Computed values

Crystal, Space group, Case, Theory, Result
CdHgSTe, No. 3, -1.5% (100) biaxial strain, DFT (PBE), maximum first-shell bond length around cadmium 2.615 angstrom; out-of-plane strain ε_⊥ for the (100) orientation 1.400 %
Cd4S2SeTe, No. 8, +3% [010] uniaxial strain, DFT (PBEsol), maximum first-shell bond length around cadmium 2.775 angstrom; mean transverse normal strain -1.127 %
CdLi2O4Si, No. 20, +0.5% [001] uniaxial strain, DFT (PBE), maximum first-shell bond length around cadmium 2.234 angstrom; mean transverse normal strain -0.169 %
CdSSeZn, No. 26, +2.4% [010] uniaxial strain, DFT (PBEsol), maximum first-shell bond length around cadmium 2.617 angstrom; mean transverse normal strain -0.804 %
Cd3Hg3SeTe5, Cm, -1% uniaxial strain along [100], DFT (PBEsol), maximum first-shell bond length around cadmium 2.819 angstrom; mean transverse normal strain 0.355 %
CdZn3O4, Cm, -1% biaxial strain in the (100) plane, DFT (PBEsol), maximum first-shell bond length around cadmium 2.182 angstrom; out-of-plane strain ε_⊥ for the (100) orientation 1.081 %
CdSb, No. 61, +0.75% (001) biaxial strain, DFT (LDA), maximum first-shell bond length around cadmium 3.058 angstrom; out-of-plane strain ε_⊥ for the (001) orientation -0.653 %
CdPb5Te6, No. 12, +3% [010] uniaxial strain, DFT (PBE), maximum first-shell bond length around cadmium 3.169 angstrom; mean transverse normal strain -0.923 %
CdSiTi2, No. 47, -, DFT (PBEsol), maximum first-shell bond length around cadmium 2.929 angstrom
Cd2Mg3O5, No. 71, +2% (001) biaxial strain, DFT (PBEsol), maximum first-shell bond length around cadmium 2.392 angstrom; out-of-plane strain ε_⊥ for the (001) orientation -1.400 %
Cd2Hg2Cl3I5, Pmm2, +3% biaxial strain in the (001) plane, PBE+D3(BJ), maximum first-shell bond length around cadmium 2.822 angstrom; out-of-plane strain ε_⊥ for the (001) orientation -5.919 %
CdMnS2, No. 8, -1.2% [100] uniaxial strain, DFT (PBE), maximum first-shell bond length around cadmium 2.567 angstrom; mean transverse normal strain 0.407 %
Ag2CdTl, No. 25, -, DFT (PBE), maximum first-shell bond length around cadmium 3.321 angstrom
Cd3Se2Te2Zn, No. 35, -, DFT (LDA), maximum first-shell bond length around cadmium 2.756 angstrom
CdLaLiP2, No. 47, 5 GPa, DFT (PBEsol), maximum first-shell bond length around cadmium 2.799 angstrom; relative volume variation -5.958 %
As2CdGeRb, No. 2, -, DFT (PBE), maximum first-shell bond length around cadmium 3.259 angstrom
Cd2Pb8S5Te5, No. 8, -2% [100] uniaxial strain, DFT (PBE), maximum first-shell bond length around cadmium 2.931 angstrom; mean transverse normal strain 0.320 %
CdO10Sn4Zn, No. 38, +1% (010) biaxial strain, DFT (r2SCAN), maximum first-shell bond length around cadmium 2.480 angstrom; out-of-plane strain ε_⊥ for the (010) orientation -0.982 %
CdMnSe2, No. 6, +2% (100) biaxial strain, DFT (r2SCAN), maximum first-shell bond length around cadmium 2.683 angstrom; out-of-plane strain ε_⊥ for the (100) orientation -1.828 %
thortveitite-type Cd2As2O7, C2/m, -1.2% uniaxial strain along [001], DFT (PBEsol), maximum first-shell bond length around cadmium 2.342 angstrom; mean transverse normal strain 0.491 %